Simulation summary

monoclinic Y2Si3O3N4 (space group P21, No. 4) was studied in r2SCAN meta-GGA, where its B_0 equals 170 GPa.